[PBEsol on r2SCAN+rVV10 geometries] a free-standing (010) film of 6 cation layers cut from polar orthorhombic (Pca21) ZrO2, polar axis c, with 3 H2O taken up on each face per 27 Å² cell (remark: the same calculation in r2SCAN+rVV10 missed its lab check; the bare film is only metastable): total-energy change on adsorption per H2O added to the pristine slab (negative if stabilizing) = -1.268 eV
[r2SCAN on r2SCAN+rVV10 geometries] polar o-phase (Pca21) Hf0.5Zr0.5O2 (010) film with 4 layers of metal ions and vacuum on both sides, polarization along c, alternating Hf and Zr planes, 2 O per 27 Å² cell on each surface replaced by 2 F each (remark: not checked against measurements; the bare film is only metastable; it may have no barrier to the lower form; only metastable): reaction energy relative to the bare film per O replaced by 2 F, consuming HF and releasing H2O (negative if favorable) = -2.530 eV
[r2SCAN+rVV10] polar o-phase (Pca21) HfO2 (101) film with 8 layers of metal ions and vacuum on both sides, polarization along c, 1 Cl⁻ adsorbed on the positive surface and 1 H⁺ on the negative surface per 36 Å² cell (remark: not checked against measurements; the bare film is only metastable): reaction energy relative to the bare film per pair of charges added to the surfaces, with uptake of HCl (negative if favorable) = -4.107 eV